First-principles data

At the r²SCAN+rVV10 level, a free-standing (101) slab of monoclinic (P21/c) ZrO2 with 3 cation layers (zero adsorbate coverage) (remark: not checked against measurements; it may have no barrier to the lower form; only metastable) shows an avg. bond length of surface O (bound to 1 cation) of 1.79 angstrom, a mean q_Bader of surface O bound to 1 cation of -1.15 e, a ⟨dM–O⟩ for surface μ_2-O of 1.98 angstrom, an avg. Bader charge of surface O (CN = 2) of -1.25 e, a ⟨dM–O⟩ for surface μ_3-O of 2.13 angstrom and an avg. Bader charge of surface O (CN = 3) of -1.31 e.